Computed values

| Compound | Symmetry | Case | Functional | Remark | Result |
|---|---|---|---|---|---|
| Mg4Pd2GaAl | P-6m2 | - | DFT (r2SCAN) | - | density of states within about 0.2 eV of the Fermi level 0.303 states/eV per atom |
| rhombohedral perovskite LaGaO₃ | - | cadmium replacing lanthanum, 1 of 8 replaced | r2SCAN+rVV10 | - | largest spin moment on one atom 0.070 μB |
| Ag₂Cu₃ | - | (101) film, thickness ≈ 8 Å | DFT (PBEsol) | - | work function 4.45 eV |
| HfZr2S3Se3 | - | sheet | mTASK | - | calculated widest gap near the Fermi level 1.720 eV; calculated gap between filled and empty levels 1.720 eV |
| Ti₁₂AgZn₃ | P4/mmm, tetragonal | neutral zinc vacancy (site 2 of 2), calculated in a cell of 32 atoms | DFT-LDA | - | density of states within about 0.4 eV of the Fermi level 1.449 states/eV per atom |
| VFe2Pd6 | Fmmm | - | DFT (PBEsol) | doubtful | net moment 0.60 μB per atom |
| Sc₃RuAl₃Sn₂(101̄0) surface | P6̄2m, hexagonal | t_film = 18.0 Å | hybrid DFT (HSE06) | - | density of states within about 0.2 eV of the Fermi level 0.212 states/eV per atom |
| Ti₂TaC₂N | P3̄m1, trigonal | - | DFT (r2SCAN) | - | lattice constant a 3.081 Å; lattice constant c 7.525 Å |
| HfGe₂ | C2/c, monoclinic | aluminum replacing germanium (6-fold site), 1 of 20 replaced | hybrid DFT (HSE06) | - | density of states within about 0.4 eV of the Fermi level 0.207 states/eV per atom |
| MgAu₆In | P6̄m2, hexagonal | neutral interstitial nitrogen, 24-atom supercell, referenced to the pure elements | DFT (PBEsol) | doubtful | defect formation energy 2.47 eV |
| Pu2Pt2In | P4/mbm | (100) surface, 11.3 Å film | DFT (PBEsol) | not the ground state | surface energy 1.50 J/m² |
| BaHfSe₃(0 0 1) surface | Cmcm, orthorhombic | t_film = 10.4 Å | optB88-vdW | - | electron affinity 3.38 eV |